First-principles data

Formula, System, Theory, Remark, Interatomic distance between bonded O and S atoms [Å], Oxygen–silicon bond distance to the surface [Å], Hydrogen-bond distance to the H of the donor O–H group [Å], z − z(top heavy atom of the adsorbate-free surface) [Å]
a-SiO₂ functionalized with OH at 4.1 groups/nm², "O atom (in O2S; bonded to S, and to Si of the surface; accepting an H bond from O) of reacted SO2 (inserted into a surface Si-O bond), coverage 0.69 per nm²", r2SCAN+rVV10, "one small patch, and a learned potential made the glass; the surface is metastable, as it has a lower form; other products may be lower", 1.63, 1.68, 1.94, -0.6